We ran r2SCAN+rVV10 on Sc5S6 (#12) and found that its density of states within about 0.4 eV of the Fermi level is 0.384 states/eV per atom.

We ran r2SCAN meta-GGA on a neutral Ga interstitial (Ga_i) in Mg6In2Ga (#189) (cell size N_atoms = 27) and found that its density of states within about 0.4 eV of the Fermi level is 0.306 states/eV per atom.

When WAl3 (#139) is calculated with DFT (PBEsol), the density of states within about 0.4 eV of the Fermi level is 0.657 states/eV per atom.

We ran r2SCAN meta-GGA on Co incorporated on the Ni sublattice (Co_Ni) in Mg3Ni4P4 (#12) (1/12 substitution) and found that its density of states within about 0.4 eV of the Fermi level is 0.403 states/eV per atom.

We ran r2SCAN+SOC on Y5SiSe5 (#12) and found that its density of states within about 0.4 eV of the Fermi level is 0.210 states/eV per atom.

When a neutral Al-on-Ta antisite (Al_Ta) (site 1 of 3) in Ta6CrAlC4 (#187) (cell size N_atoms = 48) is calculated with mBEEF, the density of states within about 0.4 eV of the Fermi level is 0.324 states/eV per atom.

We ran DFT (PBEsol) on scheelite-type SmVO4 and found that its density of states within about 0.4 eV of the Fermi level is 1.063 states/eV per atom, its spin polarisation near the Fermi level is 99.98 % and its largest spin moment on one atom is 4.945 μB.

When Ag incorporated on the Sn sublattice (Ag_Sn) (10-fold site) in Pt2Sn3 (#194) (5.56% Ag-doped) is calculated with DFT-LDA, the density of states within about 0.4 eV of the Fermi level is 0.340 states/eV per atom.